CsTlZnBr4 (cesium thallium zinc bromide) (P2_1/m) by r2SCAN + spin-orbit coupling → valence spin splitting 0.00 meV, valence spin splitting coefficient α 0.00 eV Å, conduction spin splitting 0.00 meV, conduction spin splitting coefficient α 0.00 eV Å
TaV4B6 (tantalum vanadium boride) (Cmmm) by r2SCAN → states at Fermi level with spin-orbit coupling 0.32 per eV per atom, cohesive energy with spin-orbit coupling 6.61 eV/atom
La2Ag5Cl12 (lanthanum silver chloride) (P-1) by r2SCAN+rVV10 → formation energy -1.54 eV/atom
Zr4O (zirconium oxide) (Cmce) by r2SCAN → mean Bader basin volume (Zr) 21.4 Å³, mean Bader basin volume (O) 10.3 Å³